Simulation summary

Tetrakis(dimethylamido)hafnium adsorbed on a full inhibitor layer of aniline (bound by aniline → C6H6N* + H*; 1.7 per nm²), less one molecule per cell, on bare amorphous HfO2 surface (1.19 nm² surface unit cell, gas-phase pressure of 10 Pa) was studied in transition-state theory on optB88-vdW//r2SCAN+rVV10 (remark: not checked against measurements; one patch of a glass that a learned potential made; the reference layer relaxed to a lower form; with estimated vibrations), where its log10(equilibrium coverage) of the molecularly adsorbed species at 250 °C, as a fraction of sites and with reactions neglected equals 0.0.
Within transition-state theory on r2SCAN+rVV10, tricarbonyl(cycloheptatriene)molybdenum adsorbed on a full inhibitor layer of 3-hexyne (bound by hexyne → C6H9* + ½ H2; 3.4 per nm²), less one molecule per cell, on bare (110) face of tungsten (1.48 nm² surface unit cell, gas-phase pressure of 10 Pa) (remark: not checked against measurements; it binds more strongly between the inhibitors; with estimated vibrations) is found to have a log10(equilibrium coverage) of the molecularly adsorbed species at 250 °C, as a fraction of sites and with reactions neglected of -7.7.
MoCl5 adsorbed on a full inhibitor layer of phenol (bound by phenol → C6H5O* + ½ H2; 5.6 per nm²), less one molecule per cell, on bare TiN(100) (1.78 nm² cell, gas at 10 Pa) was studied in transition-state theory on optB88-vdW//r2SCAN+rVV10 (remark: not checked against measurements; each molecule is taken to wait as the bound ion; its electronic state is in doubt; the adsorbed precursor has a lower state, perhaps behind a barrier; the adsorbed precursor is ionized, so this holds only at about one per cell; with estimated vibrations), where its log10(equilibrium coverage) of the molecularly adsorbed species at 400 °C, as a fraction of sites and with reactions neglected equals -0.2.
Within transition-state theory on ωB97M-V//r2SCAN+rVV10, trimethylgallium adsorbed on a full inhibitor layer of (dimethylamino)trimethylsilane (bound by SiMe3(NMe2) + H* → SiC3H9* + C2H7N; 2.8 per nm²) on amorphous SiO2 with 4.1 OH per nm² (1.45 nm² cell, gas at 10 Pa) (remark: not checked against measurements; one patch of a glass that a learned potential made; the slab has a lower form; with estimated vibrations) is found to have a log10(equilibrium coverage) of the molecularly adsorbed species at 250 °C, as a fraction of sites and with reactions neglected of -6.9.
Within transition-state theory on rev-vdW-DF2//r2SCAN+rVV10, TiBr4 adsorbed on a full inhibitor layer of aniline (bound by aniline → C6H6N* + ½ H2; 1.9 per nm²), less one molecule per cell, on bare (0001) face of ruthenium (1.57 nm² surface unit cell, gas-phase pressure of 10 Pa) (remark: not checked against measurements; a better pose may have been missed; with estimated vibrations) is found to have a log10(equilibrium coverage) of the molecularly adsorbed species at 400 °C, as a fraction of sites and with reactions neglected of -5.6.
Triisobutylaluminium adsorbed on bare Cu(111) (1.48 nm² cell, gas at 10 Pa) was studied in transition-state theory on rev-vdW-DF2//r2SCAN+rVV10 (remark: this method missed its lab check on desorption), where its log10(equilibrium coverage) of the molecularly adsorbed species at 250 °C, as a fraction of sites and with reactions neglected equals -1.1.
H2 adsorbed on amorphous Si3N4 with 4.3 NH2 and 4.3 NH per nm², carrying the product of Ru(PhEt)(Et-chd) → Ru(PhEt)* + Et-chd (1.16 nm² cell, gas at 10 Pa) was studied in transition-state theory on optB88-vdW//r2SCAN+rVV10 (remark: not checked against measurements; includes a rearrangement of the surface; one patch of a glass that a learned potential made; the precursor's own reaction is doubtful; the reference surface relaxed to a lower form; the slab has a lower form), where its log10(equilibrium coverage) of the molecularly adsorbed species at 250 °C, as a fraction of sites and with reactions neglected equals -8.1.
Within transition-state theory on rev-vdW-DF2//r2SCAN+rVV10, H2 adsorbed on wurtzite CoO(0001) with 5.7 bridging OH per nm² (a model of cobalt's native oxide), carrying the product of O-H* + Mo(NtBu)2(NMe2)2 → O-Mo(NtBu)2(NMe2)* + HNMe2 (1.40 nm² surface unit cell, gas-phase pressure of 10 Pa) (remark: not checked against measurements; the reference surface relaxed to a lower form; this method nearly closes the oxide's gap) is found to have a log10(equilibrium coverage) of the molecularly adsorbed species at 250 °C, as a fraction of sites and with reactions neglected of -7.4.
Tricarbonyl(2,3-dimethylbutadiene)ruthenium adsorbed on bare amorphous Al2O3 (1.11 nm² cell, gas at 10 Pa) was studied in transition-state theory on HSE06-D3(BJ)//r2SCAN+rVV10 (remark: not checked against measurements; one patch of a glass that a learned potential made), where its log10(equilibrium coverage) of the molecularly adsorbed species at 250 °C, as a fraction of sites and with reactions neglected equals -4.2.
Bis(cyclopentadienyl)dihydridomolybdenum adsorbed on a full inhibitor layer of acetic acid (bound by AcOH → C2H3O* + O* + ½ H2; 3.9 per nm²) on bare (110) face of molybdenum (1.54 nm² surface unit cell, gas-phase pressure of 10 Pa) was studied in transition-state theory on r2SCAN+rVV10 (remark: not checked against measurements; with estimated vibrations), where its log10(equilibrium coverage) of the molecularly adsorbed species at 250 °C, as a fraction of sites and with reactions neglected equals -5.8.